Calculated properties

ωB97M-V without VV10//ωB97X-D3(BJ) gives gaseous SnMe(NH2) (name: amido(methyl)tin) (remark: not checked against measurements) an average static electronic dipole polarizability of 10.4 Å^3.